Simulation summary

formula, system, method, remark, "Rice-Wang strengthening energy η per solute atom (η < 0 for embrittlement, solute on the graphene side after separation) [eV]", solute-induced change in the work of separation per unit area (solute on the graphene fracture surface) [J/m^2]
Sb substituting for Si at the coincidence interface of C54 TiSi2(001) with two sheets of graphene, "one solute atom per 0.59 nm², matched at 1:4 surface cells, rotated by 0.1°, graphene strained by -2.8% and -3.4%, with a the shortest axis and c the longest", r2SCAN+rVV10, "the same calculation in r2SCAN missed its lab check; an idealized interface, with no sites tried inside the graphene; the fracture surfaces are metastable", 3.92, 1.07